Calculated properties

With GGA-PBEsol, we obtain for monoclinic Sr₂Fe₂BiAsN (space group Cm) a density of states within about 0.2 eV of the Fermi level of 0.629 states/eV per atom, a spin polarisation near the Fermi level of -3.61 % and a largest spin moment on one atom of 1.625 μB.